r2SCAN (our DFT code, on a learned potential's structure, mesh ang: 32) gives Rh Σ11(113) with B_Rh at the tight GB site a per-defect segregation energy of -0.33 eV and a GB energy of 0.0500 J/m2.

PET-MAD (a learned potential) predicts that a Σ9(114) grain boundary in Cu, second form has a GB energy of 0.741 J/m2 and a grain-boundary free volume of 0.281 angstrom.

r2SCAN meta-GGA predicts that P for Ge in the film (site 3, with 5 Ti, 1 Ge and 1 Si as neighbours) at a contact of amorphous Ti0.50(Si,Ge)0.50 on Si0.5Ge0.5, sample 13 has a dopant-induced volume change ΔV of -3.66 Å3, a post-dopant-removal residual energy of 0.00086 eV and an absolute residual volume change after dopant removal of 0.094 Å3.

the mean of r2SCAN and BEEF-vdW gives oxygen on a monolayer of Pd on Pt(111), after 300 L of O2 at 600 K (remark: a saddle wasn't confirmed) a differential E_ads(O) at final coverage of -1.26 eV and an average O adsorption energy of -1.25 eV.

r2SCAN (VASP, unrelaxed, k points: 4) predicts that the a-Ti0.62(Si,Ge)0.38/Si0.5Ge0.5 junction (sample 4) with one Ge atom of the amorphous film (site 6, next to 7 Ti and 2 Si) replaced by S has a segregation energy relative to the bulk of -2.48 eV and an electron injection barrier shift of -0.014 eV.

HSE06 (our DFT code, free layers: 2, k points: 12, layers: 4) predicts that adsorbed oxygen on a single-layer Sc skin on Hf(0001) (remark: may be unconverged) has a change in surface work function upon adsorption of 1/4 ML of -0.46 eV.

r2SCAN meta-GGA gives Si-site B at the junction of amorphous Co0.50Si0.50 with Si (sample no. 1, layer 1, site no. 1, local environment: 3 Co, 2 Si) a dopant-induced volume change ΔV of -7.58 Å3, a post-dopant-removal residual energy of 0.00061 eV and an absolute residual volume change after dopant removal of 0.0055 Å3.

r2SCAN (VASP) predicts that O2 interacting with the Ti(0001) slab carrying 3/4 ML of chemisorbed oxygen has an E_act (O2 diss.) of 0.00 eV, a dissociative adsorption energy of O2 of -10.51 eV and a WF before O2 adsorption of 4.63 eV.

LDA (Quantum ESPRESSO, on a learned potential's structure, mesh ang: 31) predicts that a Σ5(210) grain boundary in Mo with S in hole 1 has a per-defect segregation energy of -2.50 eV and a GB energy of 0.34 J/m2.

CCSD(T) (Psi4, jul-cc-pV(D+d)Z) gives molecular H2(H3SiO)Si-OSiH3 a reaction energy ΔE_r with CF• of -2.135 eV.

r2SCAN meta-GGA predicts that a Σ3(111) molybdenum grain boundary containing an open-site vacancy has a per-defect segregation energy of -3.01 eV, a GB energy of 2.086 J/m2, a grain-boundary free volume of 0.274 angstrom and a specific grain boundary resistance of 0.737 fΩ m².

r2SCAN (VASP, relaxed) gives Si-site B at the junction of amorphous Ti0.50Si0.50 with Si (sample no. 23, layer 1, site no. 1, local environment: 1 Ti, 4 Si) a segregation energy relative to the bulk of -0.62 eV, an electron injection barrier shift of 0.133 eV and a dopant-induced volume change ΔV of -8.07 Å3.

PET-MAD (a learned potential) predicts that O2 on Nb(110) precovered with 1/4 ML O under +0.5% strain has an E_act (O2 diss.) of 0.00 eV and a dissociative adsorption energy of O2 of -11.44 eV.

PET-MAD (a learned potential) gives the jump of phosphorus along O–Si(IV)–O around site 128 in model D of amorphous SiO2 (∠Si–O–Si = 150° and 133°) a total-energy change for the migration step of -1.66 eV.

r2SCAN (CP2K, on a learned potential's structure, f shell: True, mesh ang: 28, transmission mesh ang: 130) predicts that a Σ5(310) grain boundary in Mo with C at interstitial site 1 (2-fold supercell) has a specific grain boundary resistance of 0.971 fΩ m².

the mean of r2SCAN and BEEF-vdW predicts that oxygen adsorbed on a single atomic layer of technetium on platinum (111) subjected to +4% strain has an E_ads(O) at 1/4 ML of -4.11 eV, an E_ads(O) from 1/4 to 1/2 ML of -3.58 eV and a swap energy of the two topmost layers of the oxygen-covered surface of 0.53 eV/atom.

the mean of r2SCAN and BEEF-vdW predicts that oxygen chemisorbed on a one-atom-thick palladium overlayer on rhodium on the (111) face of iridium at +1 percent strain has an E_ads(O) at 1/4 ML of -1.03 eV, an E_ads(O) from 1/4 to 1/2 ML of -0.42 eV, a ΔE_ads(O, 1/2 → 1 ML) of 0.77 eV, a change in surface work function upon adsorption of 1/4 ML of 0.77 eV, a wavenumber of the perpendicular mode of adsorbed O at 1/4 ML of 440 cm⁻¹ and a swap energy of the two topmost layers of the oxygen-covered surface of -0.090 eV/atom.

r2SCAN (our DFT code, on VASP's structure) predicts that Ga substituting for Si in the film (site 1, 2 Ge and 2 Si neighbors) of the amorphous Ti0.50(Si,Ge)0.50/Si0.5Ge0.5 contact (sample 11) has a segregation energy relative to the bulk of -0.58 eV and an electron injection barrier shift of 0.138 eV.

the mean of r2SCAN and BEEF-vdW predicts that oxygen on a monolayer of Tc on Ir on Re(0001) has an E_ads(O) at 1/4 ML of -3.88 eV, a change in surface work function upon adsorption of 1/4 ML of -0.03 eV and a swap energy of the two topmost layers of the oxygen-covered surface of 0.74 eV/atom.

HSE06 (our DFT code, on a learned potential's structure, coarse mesh) gives a Σ9(221) boundary in iridium with its spacious atomic site left vacant a per-defect segregation energy of -1.57 eV and a GB energy of 1.68 J/m2.

r2SCAN meta-GGA gives the S-doped Cu Σ27(115) grain boundary (interstitial site 1 + open substitutional site, 2× cell) a per-defect segregation energy of -0.91 eV, a GB energy of -0.0700 J/m2, a grain-boundary free volume of 1.36 angstrom and a specific grain boundary resistance of 1.168 fΩ m².

r2SCAN (our DFT code, on VASP's structure, k points: 3) gives the B-doped a-Ti0.50(Si,Ge)0.50 contact on Si0.5Ge0.5 (wide sample 6, dopant on Ge site 6 in layer 1, coordination 1 Ti + 1 Ge + 2 Si) a segregation energy relative to the bulk of 0.24 eV and an electron injection barrier shift of 0.072 eV.

r2SCAN meta-GGA gives aluminum replacing silicon at site 1 (surrounded by 1 Ge and 3 Si) in atomic layer 2 of sample 3 of an amorphous Ti0.62(Si,Ge)0.38 contact on Si0.5Ge0.5 a dopant-induced volume change ΔV of 0.721 Å3, a post-dopant-removal residual energy of 0.00054 eV and an absolute residual volume change after dopant removal of 0.00061 Å3.

r2SCAN meta-GGA gives sample 26 of the contact of amorphous Ti0.50Si0.50 on silicon with Si replaced by C at plane 3, site 2 (4 Si neighbours) a dopant-induced volume change ΔV of -14.5 Å3, a post-dopant-removal residual energy of 0.00084 eV and an absolute residual volume change after dopant removal of 0.21 Å3.